Simulation summary

Task: estimate the r²SCAN ΔSCF on r²SCAN+rVV10 geometries result for a surface Hf atom (bonded to 6 O, and to N of the adsorbate; 2.0 Å below the adsorbate-free surface's top heavy atom) beside intact adsorbed aniline on hydroxylated m-HfO2(-111) termination (per nm²: 2.3 terminal OH, 2.3 μ-OH, 2.3 H2O) (coverage 0.76 per nm²) (remark: its lab check passed, but had no case like this; less sure for a transition metal in a compound).
Answer: core-level Hf 4f7/2 binding-energy shift (relative to the substrate's own line) 0.18 eV, initial-state part of the Hf 4f7/2 shift (relative to the substrate's own line) 0.15 eV and final-state (screening) part of the Hf 4f7/2 shift (relative to the substrate's own line) 0.03 eV